First-principles data

Compound & Symmetry & Case & Functional & Hole density-of-states effective mass (HSE06, no SOC) [m_e] \\
\hline
ordered Rb1.5Na0.5Te & #31 & carriers: holes & HSE06 without spin-orbit coupling, at 300 K & 8.49 \\
Ra4Hf3TiO12 & #123 & carriers: holes & HSE06 without spin-orbit coupling, at 300 K & 8.58 \\